DFT results

α-cristobalite SiO₂(101) surface with 4.9 NH₂ groups per nm², etch step (*O)3Si(NH2) + HF(g) + H2O(g) → (*O)2SiF(NH2) + *OH + H2O(g) (HF breaking the Si-O back bond, with H2O as the proton's relay), lateral cell size: 1.63 nm²
functional: transition-state theory on RPBE//r2SCAN+rVV10
remark: r2SCAN+rVV10 missed its lab check on barriers; a lower path may exist; the products lie above the transition state; the surface is metastable, as it has a lower form
log10(k/s⁻¹) for barrier crossing from the adsorbed state at 25 °C: -15.7
log10(k/s⁻¹) for barrier crossing from the adsorbed state at 250 °C: -4.0
log10(k/s⁻¹) for barrier crossing from the adsorbed state at 600 °C: 2.3